Hafnium replacing tin (Hf_Sn) in 4H-stannic sulfide (Hf doping level: 12.5%) was studied in r²SCAN+rVV10, where its a equals 3.661 Å, its c equals 11.95 Å, its mean dopant–neighbour distance over the 6 closest atoms equals 2.565 Å and its change in average atomic volume equals 0.057 %.

Within hybrid DFT (HSE06), orthorhombic Ba1 Ca1 Sr4 in Amm2 is found to have a computed band gap of 0.00 eV.

Within DFT (r2SCAN), a (110)-oriented slab of Fe1 Ni1 (t_film ≈ 10 Å, surface ∥ parent {110}_cubic) is found to have a total magnetic moment per atom of 1.87 μB/atom.

Al substituting for Sn (site 3 of 3) in Sn3Ge4Te7 in Cm (1 in 12) was studied in DFT-PBEsol, where its a equals 7.361 Å, its cell length b equals 4.264 Å, its c equals 25.06 Å, its mean dopant–neighbour distance over the 6 closest atoms equals 2.982 Å and its change in average atomic volume equals -1.101 %.

The (10-11) surface plane of ilmenite-type zinc metagermanate in R-3 (thickness t = 4.1 Å) was studied in DFT (LDA), where its IP equals 6.41 eV.

Within r²SCAN+SOC, a neutral gold antisite on the palladium site (Au_Pd) in rhombohedral Au1 Ca4 Pd2 in R-3m (supercell size: 28 atoms, reference: pure elements) (remark: doubtful: it includes the strain energy of another functional's geometry) is found to have a defect formation energy of -0.36 eV.

Phosphorus replacing tellurium (P_Te) (next to 4 Te) in monoclinic Bi1 Sb1 Te3 in C2/m (P doping level: 8.33%) was studied in DFT-PBEsol, where its average DOS within approximately ±0.4 eV of the Fermi level equals 0.342 states/eV per atom.

Within DFT (LDA), the (11-20) surface plane of hexagonal La1 Si1 Zn1 in P6₃/mmc (thickness t = 8.3 Å) is found to have an average DOS within approximately ±0.2 eV of the Fermi level of 0.743 states/eV per atom.

The (110) surface plane of tetragonal Al1 Zn3 in P4/mmm (thickness t = 11.8 Å) was studied in DFT (r2SCAN), where its average nearest-neighbor distance equals 2.719 Å, its z_max − z_min of the slab's atomic positions equals 9.987 Å and its separation of the closest pair of atoms equals 2.693 Å.

Within DFT-PBEsol, Nb4IrRhAl6 in P-3m1 is found to have a formation energy per atom of -0.61 eV atom⁻¹.

Within hybrid DFT (HSE06), the (010) surface plane of monoclinic Bi2 Cl1 In1 S4 in C2/m (thickness t = 7.8 Å) is found to have a computed band gap of 3.28 eV.

The (11-20) surface plane of rhombohedral C1 Mn2 Zn1 in R-3m (thickness t = 4.2 Å) was studied in HISS (remark: doubtful), where its work function Φ equals 3.73 eV.

tetragonal ytterbium vanadate (YbVO₄) in I4₁/amd was studied in DFT-PBEsol (remark: 4f moments left out), where its total magnetic moment per atom equals 0.00 μB/atom.

Within hybrid DFT (HSE06), the (100) surface plane of tetragonal Si4 W3 in I4/mmm (thickness t = 7.9 Å) is found to have an average DOS within approximately ±0.2 eV of the Fermi level of 0.351 states/eV per atom.

Within DFT-PBEsol, Br substituting for Cl in Cs2NbClI5 in I4mm (1 in 4) is found to have a ΔE_sub of 0.31 eV.

Ni substituting for Rh in Sr2Rh2Ga3 in C2/m (1 in 8) was studied in DFT (r2SCAN) (remark: doubtful: the cells may differ in a second way, such as a distortion that only some of them made, so their differences needn't come from the stated change), where its average DOS within approximately ±0.4 eV of the Fermi level equals 0.410 states/eV per atom.

A neutral Cs vacancy in CsKZnSn in Amm2 (32-atom cell, from the pure elements) was studied in r²SCAN+D3(BJ), where its defect formation energy equals 1.39 eV.

Within r²SCAN-L, Rh substituting for Pt in L10 CoPt in P4/mmm (1 in 16) is found to have an average DOS within approximately ±0.4 eV of the Fermi level of 1.024 states/eV per atom, a DOS spin polarization near EF of -56.89 %, a total magnetic moment per cell of 36.56 μB and a largest local magnetic moment (spin contribution) of 1.927 μB.

Within PET-OMAD-S (machine-learned potential), the (010) surface of InGa3P2As2 in Cm (10.0 Å film) is found to have an E_surf of 0.70 J/m².

Within SG4, Sn substituting for Al (next to 1 Al) in Ca5Al4 in C2/m (1 in 16) is found to have an average DOS within approximately ±0.4 eV of the Fermi level of 0.718 states/eV per atom.

An isolated sheet of trigonal Cl6 Li2 Te1 in P-31m (3-layer stack) was studied in vdW-DF-cx, where its electron affinity χ equals 4.33 eV.

Within r²SCAN+SOC, zinc replacing aluminum (Zn_Al) (site 7 of 7) in tetragonal Al11 Ti5 in P4mm (1 out of 22) is found to have an average DOS within approximately ±0.4 eV of the Fermi level of 0.441 states/eV per atom.

Within PET-OMAD-S (machine-learned potential), a neutral molybdenum antisite on the tantalum site (Mo_Ta) in tetragonal Mo3 Nb1 Ta2 in P4/mmm (supercell size: 24 atoms, reference: pure elements) is found to have a defect formation energy of 0.19 eV.

The (0001) surface plane of trigonal Ag3 Au1 Pt2 in P-3m1 (thickness t = 21.2 Å) was studied in PET-OMat-S (machine-learned potential), where its E_surf equals 0.92 J/m².

Within r²SCAN+SOC, the (11-20) surface of IrAg2CuAl4 in P3m1 (6.3 Å film) (remark: doubtful: it includes the strain energy of another functional's geometry) is found to have an E_surf of 1.36 J/m².

The (100) surface of Mg2HgZn2Te5 in Imm2 (4.4 Å film) was studied in SOGGA (remark: doubtful: it includes the strain energy of another functional's geometry), where its E_surf equals 0.27 J/m².

Within r²SCAN+rVV10, the (11-20) surface plane of rhombohedral Co1 Mg1 O6 Y2 in R-3 (thickness t = 10.8 Å) is found to have an electron affinity χ of 5.47 eV.

A neutral titanium antisite on the molybdenum site (Ti_Mo) (site 3 of 3) in monoclinic Ge7 Mo3 Si1 Ti1 in Pm (supercell size: 24 atoms, reference: pure elements) was studied in vdW-DF-cx (remark: doubtful: it includes the strain energy of another functional's geometry), where its defect formation energy equals -0.31 eV.

The (11-20) surface plane of trigonal C2 P2 Ti1 V3 in P3m1 (thickness t = 7.6 Å) was studied in v2-sregTM, where its average DOS within approximately ±0.2 eV of the Fermi level equals 0.658 states/eV per atom.

Within DFT (r2SCAN), lithium replacing palladium (Li_Pd) (site 3 of 3) in vysotskite (palladium monosulfide) in P4₂/m (1 out of 16) is found to have a ΔE_sub of -0.36 eV.

Within hybrid DFT (HSE06), a neutral silicon antisite on the tellurium site (Si_Te) in a sheet of silicon sesquitelluride (Si₂Te₃) (30-atom simulation cell, Si-rich chemical potentials) (remark: doubtful: it includes the strain energy of another functional's geometry) is found to have a defect formation energy of 1.65 eV.

A neutral Ti-on-Sn antisite (site 2 of 3) in TiSn3S2Se6 in P3m1 (36-atom cell, from the pure elements) was studied in HSE06+D3(BJ) (remark: doubtful: it includes the strain energy of another functional's geometry), where its defect formation energy equals -1.79 eV.